Au₂BeO₄ (#129)
functional: DD-r²SCANH with spin-orbit coupling
Eg^dir − Eg (DD-r2SCANH): 0.14 eV

ScCuSrS₃ (#63)
functional: DD-r²SCANH with spin-orbit coupling
Eg^dir − Eg (DD-r2SCANH): 0.20 eV

InYS₂ (#166)
functional: DD-r²SCANH with spin-orbit coupling
Eg^dir − Eg (DD-r2SCANH): 1.16 eV

YSbSi₂As₈Te₆ (#143)
functional: DD-r²SCANH with spin-orbit coupling
Eg^dir − Eg (DD-r2SCANH): 0.29 eV

Sn₄B₂O₁₁ (#13)
functional: DD-r²SCANH with spin-orbit coupling
Eg^dir − Eg (DD-r2SCANH): 0.13 eV

Pb2UO5 (C2/c)
functional: DD-r²SCANH with spin-orbit coupling
Eg^dir − Eg (DD-r2SCANH): 0.08 eV

SF₈ (#148)
functional: DD-r²SCANH
Eg^dir − Eg (DD-r2SCANH): 0.03 eV

MoSn₃Te₃O₂F₁₆ (#5)
functional: DD-r²SCANH with spin-orbit coupling
Eg^dir − Eg (DD-r2SCANH): 0.02 eV